TaSc4N5 (space group I4/m); r2SCAN; net magnetic moment μ 0.00 μ_B/atom
ZnPdY4 (space group F-43m); r2SCAN; net magnetic moment μ 0.00 μ_B/atom
W3InMn2Se8 (space group Cm); r2SCAN (remark: the magnetic order is undecided); net magnetic moment μ 0.07 μ_B/atom
Pt8LaAs2 (space group C2/m); r2SCAN; net magnetic moment μ 0.00 μ_B/atom
BeZn3Te4 (space group I-42m); r2SCAN; net magnetic moment μ 0.00 μ_B/atom
PbK (space group I41/acd); r2SCAN; net magnetic moment μ 0.00 μ_B/atom
TcCaO3 (space group Pnma); r2SCAN; net magnetic moment μ 0.00 μ_B/atom
CaLiAs (space group Pnma); vdW-DF-cx; net magnetic moment μ 0.00 μ_B/atom
dicalcium nitride (space group R-3m); r2SCAN; net magnetic moment μ 0.00 μ_B/atom
β-germanium disulfide; r2SCAN+rVV10; net magnetic moment μ 0.00 μ_B/atom
Ga4ZnAs4S (space group R3m); HSE06; net magnetic moment μ 0.00 μ_B/atom
Ca2Au6Si3 (space group R-3c); r2SCAN; net magnetic moment μ 0.00 μ_B/atom